First-principles data

| Formula | Symmetry | Theory | Remark | Result |
|---|---|---|---|---|
| Sc2YLaGe2O10 | C2 | DFT-PBEsol | - | mh* (harmonic average over directions) 1.067 m_e; highest Γ-point phonon frequency of the simulation cell 784.5 cm⁻¹ |
| Tl2HSCl | P4mm | DFT-HSE06 | - | mean atomic volume 27 Å3/atom |
| HgNa2Cl4 | Cmmm | DFT-r2SCAN | without LO-TO splitting | maximum zone-center phonon frequency (no LO-TO splitting) 209 cm⁻¹ |
| InFe5 | P-3m1 | DFT-HSE06 | - | softest optical mode frequency at q = 0 (negative if unstable) 118.3 cm⁻¹ |